- ZnSe (#180): Stillinger-Weber (force field) lowest zone-center optical phonon frequency (negative if imaginary) 77.76 1/cm
- ZrV4N5 (Immm), -1.2% uniaxial strain along [100]: r²SCAN distance from nitrogen to the furthest atom in its first coordination sphere 2.242 angstrom, mean transverse normal strain 0.307 %
- Zn3SSe2 (#156): GGA-PBE computed lowest direct band-gap energy E_dir 0.351 eV
- Ir2Pd2AlAs (#99): GGA-PBEsol volume 15.3 Å³/atom